Calculations on Ti8Al2C3N3 (P-3m1) with DFT (PBEsol) yield a density of states within about 0.4 eV of the Fermi level of 0.319 states/eV per atom.
With r2SCAN meta-GGA, we obtain for a (110)-oriented surface of Ga4Rh5Fe (P4/mmm) (8.4 Å film) a surface energy of 1.56 J/m2.
Calculations on a neutral vacancy on the O sublattice (site 1 of 2) in MoBaO3 (P6_3/mmc) (40-atom cell, from the pure elements) with DFT (PBEsol) yield a formation energy of 5.74 eV.
Calculations on a (110)-oriented surface of CuNiRu2 (P4/mmm) (3.6 Å film) with HSE06 hybrid DFT (remark: doubtful) yield a density of states within about 0.2 eV of the Fermi level of 0.946 states/eV per atom.
Calculations on K3H2F (P-3m1) with HSE06 hybrid DFT yield a bulk modulus of 19 GPa.
With r2SCAN meta-GGA, we obtain for Ta5VSi2 (P-4m2) a volume of 16.0 Å³/atom.
Calculations on a (101)-oriented surface of Zr5Hf4Mg (P4/mmm) (9.3 Å film) with DFT-LDA (remark: doubtful: it includes the strain energy of another functional's geometry) yield a surface energy of 2.02 J/m2.
With DFT (PBEsol), we obtain for yavapaiite-type HfBaP2O8 a formation energy of -2.99 eV/atom.